Computed values

r²SCAN on r²SCAN+rVV10 geometries predicts that 2H-MoTe2:Br (P63/mmc, [Br] = 2.6×10²⁰ cm⁻³, 1% of Te sites) (3D bulk layered phase, charge-neutral ordered dopants, undoped r2SCAN+rVV10 cell, dopant site with only a mirror plane (m), no spin-orbit) (remark: not checked against measurements; another form is close in energy, and other methods may prefer it) has a calculated average majority-spin in-gap impurity band energy relative to the VBM of 0.63 eV, a calculated lower edge of the majority-spin in-gap impurity band relative to the VBM of 0.58 eV, a calculated height of the majority-spin in-gap dopant band top above the VB edge of 0.63 eV, an occupation of the spin-up (majority) impurity band in the bandgap of 100 %, a Br character of the majority-spin in-gap impurity band of 3 % and a weight of the majority-spin in-gap impurity band on the neighbors of Br of 57 %.
TASK on r²SCAN geometries predicts that Mn-doped ZnO (P63mc, 6.25% of Zn sites substituted, 2.6×10²¹ cm⁻³) (periodic neutral impurities, r2SCAN lattice of the undoped host, spin-orbit coupling neglected) (remark: not checked against measurements; the valence band edge is ill-defined) has a calculated average majority-spin in-gap impurity band energy relative to the VBM of 0.65 eV, a calculated lower edge of the majority-spin in-gap impurity band relative to the VBM of 0.32 eV, a calculated height of the majority-spin in-gap dopant band top above the VB edge of 0.94 eV, an occupation of the spin-up (majority) impurity band in the bandgap of 100 %, a Mn character of the majority-spin in-gap impurity band of 62 % and a weight of the majority-spin in-gap impurity band on the neighbors of Mn of 27 %.
HSE06 on r²SCAN geometries gives Si-substituted AlP (F-43m, 3.12% Si occupancy on the P site, 7.6×10²⁰ cm⁻³) (periodic dopant array, charge state q = 0, cell fixed to the undoped r2SCAN lattice, local symmetry -43m, no SOC) (remark: not checked against measurements; another form is close in energy, and other methods may prefer it; its carriers are neither clearly free nor bound; the valence band edge is ill-defined) a calculated average majority-spin in-gap impurity band energy relative to the VBM of 0.08 eV, a calculated lower edge of the majority-spin in-gap impurity band relative to the VBM of -0.13 eV, a calculated height of the majority-spin in-gap dopant band top above the VB edge of 0.19 eV, an occupation of the spin-up (majority) impurity band in the bandgap of 100 %, a Si character of the majority-spin in-gap impurity band of 16 % and a weight of the majority-spin in-gap impurity band on the neighbors of Si of 11 %.
TASK on r²SCAN+rVV10 geometries gives R3m γ-InSe with 3.12% Sn_In (Sn concentration 5.3×10²⁰ cm⁻³) (bulk layered crystal, periodic array of neutral dopants, site beside 3 Se and 1 In (in its layer's upper half, along z), at the undoped r2SCAN+rVV10 lattice, site symmetry m, no spin-orbit coupling) (remark: not checked against measurements; another form is close in energy, and other methods may prefer it) a calculated average majority-spin in-gap impurity band energy relative to the VBM of 0.92 eV, a calculated lower edge of the majority-spin in-gap impurity band relative to the VBM of 0.81 eV, a calculated height of the majority-spin in-gap dopant band top above the VB edge of 0.95 eV, an occupation of the spin-up (majority) impurity band in the bandgap of 100 %, a Sn character of the majority-spin in-gap impurity band of 21 % and a weight of the majority-spin in-gap impurity band on the neighbors of Sn of 48 %.